Calculated properties

[r²SCAN] Rh4Zn3Ge in R-3m: ε″ (interband, 0.5 eV) = 24, ε″ (interband, 0.75 eV) = 15, ε″ (interband, 1 eV) = 15, ε″ (interband, 1.25 eV) = 16, ε″ (interband, 1.5 eV) = 17, ε″ (interband, 2 eV) = 17
[r²SCAN] Sr-Ni-Ga compound SrNi2Ga3 in Cmcm: ε″ (interband, 3 eV) = 13, ε″ (interband, 5 eV) = 7.8
[r²SCAN] Sr3Pt3Al in Cmcm: ε″ (interband, 0.5 eV) = 83, ε″ (interband, 0.75 eV) = 45, ε″ (interband, 1 eV) = 23, ε″ (interband, 1.25 eV) = 18, ε″ (interband, 1.5 eV) = 14, ε″ (interband, 2 eV) = 8.9
[r²SCAN] Sc-Co-Al compound Sc3CoAl5 in Amm2: ε″ (interband, 0.5 eV) = 44, ε″ (interband, 0.75 eV) = 37, ε″ (interband, 1 eV) = 28, ε″ (interband, 1.25 eV) = 28, ε″ (interband, 1.5 eV) = 28, ε″ (interband, 2 eV) = 22
[r²SCAN] scandium platinum tin silicide (Sc2Pt4SnSi) in Amm2: ε″ (interband, 0.5 eV) = 12, ε″ (interband, 0.75 eV) = 23, ε″ (interband, 1 eV) = 22, ε″ (interband, 1.25 eV) = 18, ε″ (interband, 1.5 eV) = 19, ε″ (interband, 2 eV) = 19
[r²SCAN] Y-Pd-Pt-Ga compound Y2PdPt4Ga3 in P-4m2: ε″ (interband, 0.5 eV) = 94, ε″ (interband, 0.75 eV) = 50, ε″ (interband, 1 eV) = 37, ε″ (interband, 1.25 eV) = 25, ε″ (interband, 1.5 eV) = 21, ε″ (interband, 2 eV) = 15
[r²SCAN] Y-Mg-Pd compound Y5MgPd6 in Immm: ε″ (interband, 0.5 eV) = 83, ε″ (interband, 0.75 eV) = 30, ε″ (interband, 1 eV) = 22, ε″ (interband, 1.25 eV) = 18, ε″ (interband, 1.5 eV) = 12, ε″ (interband, 2 eV) = 6.0
[r²SCAN] V-W-Fe compound V4WFe5 in P4/mmm: ε″ (interband, 0.5 eV) = 67, ε″ (interband, 0.75 eV) = 38, ε″ (interband, 1 eV) = 30, ε″ (interband, 1.25 eV) = 31, ε″ (interband, 1.5 eV) = 28, ε″ (interband, 2 eV) = 17
[r²SCAN] Mn-Fe-Co compound Mn5FeCo4 in P4/mmm: ε″ (interband, 3 eV) = 23, ε″ (interband, 5 eV) = 6.4
[r²SCAN] Hf-Ni-Ir compound HfNiIr2 in P4/mmm: ε″ (interband, 0.5 eV) = 40, ε″ (interband, 0.75 eV) = 52, ε″ (interband, 1 eV) = 37, ε″ (interband, 1.25 eV) = 28, ε″ (interband, 1.5 eV) = 29, ε″ (interband, 2 eV) = 18
[r²SCAN] In-Sn compound In2Sn5 in Immm: ε″ (interband, 0.5 eV) = 156, ε″ (interband, 0.75 eV) = 99, ε″ (interband, 1 eV) = 69, ε″ (interband, 1.25 eV) = 54, ε″ (interband, 1.5 eV) = 39, ε″ (interband, 2 eV) = 23
[r2SCAN+rVV10] barium silver arsenide (Ba3AgAs4) in Immm: ε″ (interband, 0.5 eV) = 5.8, ε″ (interband, 0.75 eV) = 4.6, ε″ (interband, 1 eV) = 4.6, ε″ (interband, 1.25 eV) = 6.4, ε″ (interband, 1.5 eV) = 6.9, ε″ (interband, 2 eV) = 9.2
[r²SCAN] Cr-Ir compound Cr5Ir in Cmmm: ε″ (interband, 3 eV) = 20, ε″ (interband, 5 eV) = 13
[r²SCAN] Tb-Tl compound Tb5Tl3 in P63/mcm: ε″ (interband, 3 eV) = 8.0, ε″ (interband, 5 eV) = 9.4
[r²SCAN] lanthanum yttrium palladium silicide (LaYPd4Si4) in P4/mmm: ε″ (interband, 0.5 eV) = 42, ε″ (interband, 0.75 eV) = 39, ε″ (interband, 1 eV) = 28, ε″ (interband, 1.25 eV) = 19, ε″ (interband, 1.5 eV) = 13, ε″ (interband, 2 eV) = 8.9
[r²SCAN] Hf-Ta-Rh compound Hf2TaRh in P4/mmm: ε″ (interband, 3 eV) = 13, ε″ (interband, 5 eV) = 11